{"compound": "CeYCu₂O₂Se₂", "space_group": "P4mm, tetragonal", "method": "r2SCAN", "net magnetization [Bohr magnetons per atom]": 0.12}
{"compound": "CePaN₂Se", "space_group": "Cm, monoclinic", "method": "r2SCAN", "net magnetization [Bohr magnetons per atom]": 0.20}
{"compound": "MnOF₂", "space_group": "P2₁/c, monoclinic", "method": "r2SCAN+U", "net magnetization [Bohr magnetons per atom]": 0.00}
{"compound": "CoPt2Zn", "space_group": "P4/mmm", "method": "r2SCAN", "net magnetization [Bohr magnetons per atom]": 0.62}
{"compound": "BaY₂O₂", "space_group": "I4/mmm, tetragonal", "method": "r2SCAN+rVV10", "net magnetization [Bohr magnetons per atom]": 0.00}
{"compound": "Y₅Ta₂C₇", "space_group": "Cmmm, orthorhombic", "method": "r2SCAN", "net magnetization [Bohr magnetons per atom]": 0.00}
{"compound": "Th₃SnN₃", "space_group": "C2/m, monoclinic", "method": "r2SCAN", "net magnetization [Bohr magnetons per atom]": 0.00}
{"compound": "SrCa2Ag", "space_group": "P4/mmm", "method": "r2SCAN", "net magnetization [Bohr magnetons per atom]": 0.00}
{"compound": "Rb₃AuH", "space_group": "P2₁/m, monoclinic", "method": "r2SCAN+rVV10", "net magnetization [Bohr magnetons per atom]": 0.00}
{"compound": "Ba₃Sr₂Ag₂", "space_group": "C2/m, monoclinic", "method": "r2SCAN", "net magnetization [Bohr magnetons per atom]": 0.00}
{"compound": "Ba2HgPuS5", "space_group": "Cc", "method": "r2SCAN+rVV10", "net magnetization [Bohr magnetons per atom]": 0.44}
{"compound": "La₃IrBr₃", "space_group": "I4₁32, cubic", "method": "r2SCAN+rVV10", "net magnetization [Bohr magnetons per atom]": 0.00}
{"compound": "Fe(O2)F2", "space_group": "P-1", "method": "r2SCAN+U+rVV10", "net magnetization [Bohr magnetons per atom]": 0.00}
{"compound": "BaCa2Ag", "space_group": "P4/mmm", "method": "r2SCAN", "net magnetization [Bohr magnetons per atom]": 0.00}
{"compound": "Ca₄PuTe₅", "space_group": "I4/mmm, tetragonal", "method": "r2SCAN+rVV10", "net magnetization [Bohr magnetons per atom]": 0.60}
{"compound": "SrZn", "space_group": "Cmcm", "method": "r2SCAN", "net magnetization [Bohr magnetons per atom]": 0.00}